Computed values

HBr-modified α-Al2O3(1-102) (4.1 molecules/nm² adsorbed on the bare surface), 1.22 nm² slab cell; r2SCAN+rVV10 (remark: from a provisional projection); ICOHP(Br-Al), mean for added Br bonded to 1 Al -5.80 eV; mean BO(Br–Al) by ICOBI, added Br bonded to 1 Al 0.71